Calculated properties

* Zr10Ga6N (space group P-31m): r2SCAN Zr-4d N(E_F) per eV per Zr atom 1.23, Ga-4s N(E_F) per eV per Ga atom 0.014, Ga-4p N(E_F) per eV per Ga atom 0.30, N-2p N(E_F) per eV per N atom 0.15
* ZrIrAl (space group Pnma): r2SCAN stiffness coefficient c11 225 GPa, stiffness coefficient c12 145 GPa, stiffness coefficient c13 128 GPa, stiffness coefficient c22 240 GPa, stiffness coefficient c23 128 GPa, stiffness coefficient c33 264 GPa
* Rb3HS (space group P-1): r2SCAN+rVV10 electron DOS effective mass 1.9 m₀, conduction-band effective DOS at room temperature 6.7e+19 cm⁻³, spacing of the two lowest CBs 0.25 eV, effective mass of holes 7.3 m₀, density of states effective mass of holes 7.9 m₀, valence-band effective DOS at room temperature 5.5e+20 cm⁻³
* Y2RhGeSi (space group C2/m): r2SCAN mean net atomic charge of Y from Bader analysis 1.65 e, mean net atomic charge of Rh from Bader analysis -1.31 e, mean net atomic charge of Ge from Bader analysis -0.62 e, mean net atomic charge of Si from Bader analysis -1.37 e
* TiMnC (space group P-62m): r2SCAN mean net atomic charge of Ti from Bader analysis 1.50 e, mean net atomic charge of Mn from Bader analysis 0.14 e, mean net atomic charge of C from Bader analysis -1.64 e
* DyBi2O4Br (space group P4/mmm): r2SCAN number of 2p electrons per oxygen atom in filled states 5.0, O 2p-band center vs. VBM (occupied states) -2.42 eV, number of 4p electrons per bromine atom in filled states 5.6, Br 4p-band center vs. VBM (occupied states) -1.73 eV
* C5H7CdCl2NO2 (space group P212121): r2SCAN+rVV10 electron DOS effective mass 13 m₀, conduction-band effective DOS at room temperature 1.2e+21 cm⁻³, spacing of the two lowest CBs 0.00 eV, effective mass of holes 2.3 m₀, density of states effective mass of holes 6.7 m₀, valence-band effective DOS at room temperature 4.4e+20 cm⁻³
* Co2Ni (space group Pnma): r2SCAN principal component of the electric field gradient at the nickel site -0.51 ×10²¹ V/m², EFG asymmetry parameter η at the Ni site 0.72, magnitude of the Ni quadrupole coupling constant 2.00 MHz, Ni NQR frequency ν_NQR (highest line) 1.08 MHz
* LaRhSbO (space group P4/nmm): r2SCAN Im ε_inter at ħω = 0.5 eV 9.4, Im ε_inter at ħω = 0.75 eV 7.2, Im ε_inter at ħω = 1 eV 7.2, Im ε_inter at ħω = 1.25 eV 5.8, Im ε_inter at ħω = 1.5 eV 5.6, Im ε_inter at ħω = 2 eV 12
* Mg6Sn2N (space group Fm-3m): r2SCAN (remark: metallic, and in good metals electrons carry most of the heat) Pugh's ratio B/G 1.78, longitudinal elastic wave velocity (v_l) 5.16 km/s, v_t 2.93 km/s, average sound velocity 3.25 km/s, Θ_D 363 K, minimum lattice thermal conductivity 0.86 W m-1 K-1
* C6H7N3O2 (space group P2_1/c): r2SCAN+rVV10 electron DOS effective mass 12 m₀, conduction-band effective DOS at room temperature 1.1e+21 cm⁻³, spacing of the two lowest CBs 0.00 eV, effective mass of holes 3.7 m₀, density of states effective mass of holes 5.7 m₀, valence-band effective DOS at room temperature 3.4e+20 cm⁻³
* SrFeRuAs2 (space group I-4m2): r2SCAN d_NN(Fe–As) 2.43 angstrom, d_NN(Ru–As) 2.43 angstrom, d_NN(Sr–As) 3.31 angstrom
* La2Ag4Zn3 (space group Fmmm): r2SCAN atomic volume 20 Å^3/atom
* CeCu2Al5 (space group Immm): r2SCAN ρ × λ (worst axis) 24.2 ×10⁻¹⁶ Ω m², transport spin polarisation -22 %
* Zr10Ga3Bi3 (space group P-62m): r2SCAN mean net atomic charge of Zr from Bader analysis 1.00 e, mean net atomic charge of Ga from Bader analysis -1.66 e, mean net atomic charge of Bi from Bader analysis -1.66 e
* SrLaIr (space group P2_1/m): r2SCAN mean net atomic charge of Sr from Bader analysis 1.11 e, mean net atomic charge of La from Bader analysis 1.22 e, mean net atomic charge of Ir from Bader analysis -2.32 e
* LaMn2AmO6 (space group Pmc21): HSE06 largest magnitude of the magnetisation integrated over one Am-centred atomic sphere 5.43 Bohr magnetons, largest magnitude of the magnetisation integrated over one Mn-centred atomic sphere 3.33 Bohr magnetons
* Tl2AuInBr6 (space group P1): HSE06 theoretical lowest direct bandgap 3.06 eV, bandgap calculated with spin–orbit coupling (SOC) 2.68 eV, theoretical direct gap E_g,dir with spin-orbit coupling included 2.97 eV
* Ba2FeWO6 (space group Immm): r2SCAN+U shifted to the HSE06 gap zero-frequency electronic refractive index 2.24, electronic dielectric constant 5.00, refractive index at a wavelength of 589 nm 2.40, absorption threshold for vertical transitions at α = 1 μm⁻¹ 2.40 eV, theoretical E_onset − E_g 0.46 eV, absorption threshold for vertical transitions at α = 10 μm⁻¹ 2.83 eV
* Rb2AgCrCl6 (space group Fm-3m): r2SCAN+U+rVV10 number of 3p electrons per chlorine atom in filled states 5.6, Cl 3p-band center vs. VBM (occupied states) -2.11 eV
* CuSc2SeS3 (space group R-3m): r2SCAN principal component of the electric field gradient at the copper site 1.99 ×10²¹ V/m², EFG asymmetry parameter η at the Cu site 0.00, magnitude of the Cu quadrupole coupling constant 10.6 MHz, Cu NQR frequency ν_NQR (highest line) 5.30 MHz, principal component of the electric field gradient at the selenium site 8.66 ×10²¹ V/m², EFG asymmetry parameter η at the Se site 0.00
* ScRhPtCu (space group Pmmm): r2SCAN stiffness coefficient c11 250 GPa, stiffness coefficient c12 146 GPa, stiffness coefficient c13 146 GPa, stiffness coefficient c22 250 GPa, stiffness coefficient c23 141 GPa, stiffness coefficient c33 259 GPa
* ScNiRhAu (space group Pmmm): r2SCAN Drude plasma frequency 3.98 eV, √⟨v_F²⟩ 3.43 ×10⁵ m/s, electrical resistivity times electron MFP 12.6 ×10⁻¹⁶ Ω m², ω_p,min 3.77 eV, largest intraband plasma frequency 4.17 eV, resistivity × MFP along the best axis 11.4 ×10⁻¹⁶ Ω m²
* ScTaC2 (space group R-3m): r2SCAN N(E_F) 0.12 per eV per atom